h-BN-like bulk Al₀.₆₇Sc₀.₃₃N (layers kept flat) with 8.33% cation-site Hf and 8.33% anion-site C substitution, no applied stress, one SQS realization with cell contents Al₂₈Sc₁₆Hf₄C₄N₄₄; DFT (LDA) (remark: not checked against measurements); a-axis length 3.446 Å; unit-cell dimension along the c axis 4.321 Å
a free-standing (-111) film of 6 cation layers cut from monoclinic (P21/c) Hf0.5Zr0.5O2, Hf and Zr in alternate planes, with 2 H2O taken up on each face per 44 Å² cell; r2SCAN+rVV10 (remark: this method missed its lab check); surface energy γ (mean of both faces, relative to the crystal and free H2O at 0 K) 0.34 J/m^2; ΔE_ads per H₂O vs. the bare slab (exothermic if negative) -1.499 eV
β-gallium(III) oxide (C2/m), pair made of Cl at the O position and Mg at the Ga position (Cl(O)–Mg(Ga)), minimum-energy configuration at every charge state; DFT-HSE06 (remark: the supercell may bias an open shell's anisotropy; not checked against measurements); change in formation energy per unit tensile biaxial strain in the (001) plane for charge state +1 with the Fermi level at the valence band maximum -158 meV/%; formation energy change per unit tensile strain under [100] uniaxial stress, q = +1, EF at the valence band maximum -24 meV/%
Al₃Ir (P6₃/mmc), freestanding 1.07-nm-thick (112̄0)-oriented thin film, thickness of 5 atomic planes; PBEsol on rescaled r2SCAN geometries (remark: not checked against measurements); energy ΔE above the bulk crystalline phase (T = 0 K) 0.252 eV atom⁻¹; effective surface energy γ_eff at 0 K (excess energy per nominal area) 1.41 J/m^2
reactant complex (RC) for the ligand-exchange reaction NbI₅ + Al(CH₃)₂Cl → NbClI₄ + Al(CH₃)₂I in the gas phase, singlet state; ωB97X-D3(BJ); r_Al–I (bond formed during the reaction) 2.81 Å; aluminum-iodine bond order from Mayer analysis for the bond that the reaction forms 0.40
an O vacancy with added H near the interface of amorphous HfO2 on amorphous Al2O3, 1.9 Å into the amorphous HfO2 from interface 1; TASK (remark: one site in one model; one charge is only metastable; the passivant doesn't stay bonded at the defect; a nearby site is lower; a lower state of another sort isn't counted; includes a wider rearrangement of the stack; its depth differs with its charge; the same calculation in HSE06 missed its lab check); (+2/+1) charge transition level above the a-HfO₂ VBM -0.05 eV
uncovered (111) face of iridium, loss peak (mostly the antisymmetric C-H stretch of CH3 bonded to Si) in the infrared difference spectrum (after less before, reacting groups only, field normal to the surface, 20 cm-1 line width) of the step Cl* + SiMe3* → SiMe3Cl (earlier: SiMe3Cl dissociates at its bond to Cl), 1.0 nm² supercell; r2SCAN+rVV10 (remark: not checked against measurements; the product may have lower forms); IR intensity loss per cell (equivalent single line of the same peak height) 23 km/mol
W substituting for Ru at the coincidence interface of RuAl(110) with Ti-terminated TiN(111), substituting on the most open Ru site, one solute atom per 1.64 nm², matched at 13:21 surface cells, rotated by 11.3°, TiN strained by 1.7% and -1.2%; DFT-r2SCAN (remark: not checked against measurements; an idealized interface, with no sites tried inside the TiN); bulk-to-segregation-site energy difference for the solute, substitutional in bulk RuAl as reference (negative = exothermic segregation) 0.32 eV
gaseous SnCl4(NMe3), name: tetrachloro(trimethylamine)tin; G0W0@ωB97X-D3(BJ)//ωB97X-D3(BJ) (remark: not checked against measurements); ionisation energy of occupied level 2, counted from the highest, degenerate levels grouped 11.1 eV; ionisation energy of occupied level 3, counted from the highest, degenerate levels grouped 11.5 eV; ionisation energy of occupied level 4, counted from the highest, degenerate levels grouped 11.7 eV; ionisation energy of occupied level 5, counted from the highest, degenerate levels grouped 12.0 eV; ionisation energy of occupied level 6, counted from the highest, degenerate levels grouped 13.1 eV; ionisation energy of occupied level 7, counted from the highest, degenerate levels grouped 13.6 eV
ordered Ga₀.₇₅Al₀.₂₅P (P4̄3m), C at the Ga position (C(Ga)), chemically ordered alloy; r2SCAN with HSE06 band edges (remark: a charge may not be stable; such peaks were too low in GaN; this method missed its lab check on levels); free-to-bound emission peak (radiative hole capture, initial q = 0) 0.69 eV
gas-phase proton-transfer reaction Ta(OH)Br₄ + H₂O → Ta(OH)₂Br₃ + HBr; ωB97X-D3(BJ); entropy change of the reaction at 298 K and 1 bar -8.2 J/(mol K); ΔZPE of reaction -5.9 kJ/mol
monoclinic HfO₂(1̄11) fluorinated to 18.3 F atoms/nm², surface F atom (bonded to 2 Hf; 3.1 Å below the adsorbate-free surface's top heavy atom) beside intact adsorbed SiMe3(OMe), surface coverage 0.76 nm⁻²; r2SCAN+rVV10 (remark: the surface is metastable, as it has a lower form; a bond of the surface opens); shortest F-Hf bond distance 2.05 Å; max. F-Hf bond distance 2.08 Å
2-atom Zn nanocluster on the clean (101̄0) face of wurtzite-type ZnO, lowest-energy isomer identified, without surface reaction; DFT-PBEsol (remark: the same calculation in r2SCAN+rVV10 missed its lab check); binding energy per atom relative to isolated adatoms (positive = bound) -0.05 eV; detachment energy of one atom to an isolated adatom -0.10 eV; formation energy per atom relative to the bulk metal 0.73 eV; E_bind per atom, free-atom reference (positive = stable) 0.86 eV
gas-phase dissociative ionization e⁻ + Me2S2 → SMe⁺ (rearranged) + SMe + 2 e⁻, parent molecule: dimethyl disulfide; B2GP-PLYP-D3(BJ)//ωB97X-D3(BJ) (remark: not checked against measurements); thermodynamic energy threshold E_thr at 0 K 10.54 eV
α-Al2O3 (R-3c), Hf on Al's site, charge -1, no free-carrier scattering, 1e20 defects/cm³; PBEsol (partly with r2SCAN force constants) + T-matrix and Boltzmann transport (remark: the same calculation in r2SCAN missed its lab check on dopants that give free carriers); average mass-only phonon-defect scattering rate at 2 THz 4.6 ns⁻¹; average mass-only phonon-defect scattering rate at 3 THz 77 ns⁻¹; average mass-only phonon-defect scattering rate at 4 THz 510 ns⁻¹; average mass-only phonon-defect scattering rate at 6 THz 78 ns⁻¹; average mass-only phonon-defect scattering rate at 8 THz 67 ns⁻¹; average mass-only phonon-defect scattering rate at 12 THz 39 ns⁻¹
the reaction Ru(acac)2(CO)2* → Ru(CH3C(O)CHC(CH2)O)(acac)(CO)2* + H* on Ru(0001) precovered with 12.6 Si per nm², 1.59 nm² cell, acac: acetylacetonate; rev-vdW-DF2 (remark: this method missed its lab check on clean surfaces' barriers; the surface itself rearranges; an adsorbed state may be short-lived; the layer has a lower arrangement that the search missed; the search may have missed a lower arrangement of the layer; DFT didn't follow the whole path); barrier height from the adsorbed reactant to the transition state 0.83 eV
silicon–chlorine bond cleavage by HF in aqueous media on a halogen-etched silicon surface modeled as a Si(SiH₃)₃–Cl cluster, explicit solvation by 4 further H2O, 1 mol dm⁻³ etchant, by an associative mechanism; ωB97M-V/C-PCM//B3LYP-D4 (remark: this method missed its lab check; the change with temperature is unreliable); lg(k/s⁻¹) per bond from Eyring theory at 80 °C and c(etchant) = 1 mol/L 4.2
anatase TiO2 (I41/amd), N on O's site next to Y on Ti's site, charge +1, spin 1/2, about Cs symmetry, nucleus: Ti with 5 O at 1.79 to 2.03 Å and 1 N at 2.13 Å, 2.13 Å from the atom with the most spin; r2SCAN on HSE06 geometries (remark: in a test radical the isotropic part was over 25% off the all-electron value); isotropic hyperfine parameter a for ⁴⁷Ti 3.21 MHz; A_dip(⁴⁷Ti) (A∥ = A_iso + 2A_dip) 0.23 MHz
MgO with a hydroxylated (111) face carrying bridging OH at an areal density of 13.1 nm⁻², Zn atom (bonded to 2 C, and to O of the surface) of intact adsorbed ZnEt2, surface coverage 1.09 nm⁻²; r2SCAN on r2SCAN+rVV10 geometries; ground-state Bader charge of Zn 0.88 e; Bader atomic charge q(Zn) in the core-hole final state, hole charge counted 1.42 e; increase in the adsorbate's Bader electron population with the core hole (an overestimate of the charge transfer) 0.14
OH-terminated SiO₂(101) (α-cristobalite, single silanols, 4.9 OH nm⁻²), etch step (*O)SnF3 + H2O(g) → *OH + SnF3(OH)(g) (H2O breaking the last Sn-O back bond; once the site has reacted with 2 HF; Sn in place of the reacting Si atom; the site also has a dative bond to *OH), 1.63 nm² supercell; HSE06-D3(BJ)//r2SCAN+rVV10 with a ωB97M-V cluster correction (remark: not checked against measurements); pre-reaction adsorption energy (negative = favorable) -0.91 eV
zinc-blende GaAs (F-43m), Se on As's site next to a vacancy of As, net spin 0 μB at charge 0 and 1 μB at charge -1; DFT-HSE06 (remark: one charge is never the lowest (negative U); the same atoms are lower as another defect; it has rearranged away from the named sites; such energies were too low in their lab check); vertical photoionization energy for electron emission from charge state -1 1.05 eV; vertical emission energy for radiative capture of a hole by the defect in charge state -1 0.30 eV
β-Si₃N₄(0001) surface terminated with 6.0 NH₂ and 6.0 NH per nm², band of the scissor of NH2 bonded to Si (3 modes per cell) at the reacting site before the step N-H* + Mo(NtBu)2(NMe2)2 → N-Mo(NtBu)2(NMe2)* + HNMe2, 1.5 nm² supercell; DFT-PBEsol (remark: not checked against measurements); IR intensity per cell from the dynamic dipole normal to the surface 88 km/mol
MgZnO₂ in space group Pmc2₁ with 1.56% H substitution on the O sublattice, 6.6×10²⁰ cm⁻³, ordered alloy, periodic array of neutral dopants, site beside 2 Mg and 2 Zn, at the undoped r2SCAN lattice, site symmetry m, no spin-orbit coupling; LAK on r2SCAN geometries (remark: the same calculation in HSE06 missed its lab check; another form is close in energy, and other methods may prefer it); Burstein–Moss shift ΔEBM (undoped host, rigid bands, same electron concentration) 0.746 eV; electron optical mass (pristine host, rigid-band model, same carrier concentration) 0.441 m₀; rigid-band unscreened plasma energy of the pristine host at equal electron density 1.44 eV
non-crystalline Ga-Zn oxide of metal composition Ga:Zn = 1:1, Zn atom (bonded to 4 O; 3.49 Å from the defect) at an O vacancy with one H 2.5 Å away (charge -1; as H on metal; the missing O was bonded to 1 Ga and 2 Zn; the metals nearest to the vacant site are Ga at 1.6 Å, Zn at 1.7 Å, Zn at 2.2 Å, Ga at 2.9 Å and Ga at 3.3 Å); LAK on r2SCAN geometries (remark: such values missed their lab check; a learned potential made the glass; metals trap two of the electrons); zinc-67 quadrupolar coupling C_Q 23.9 MHz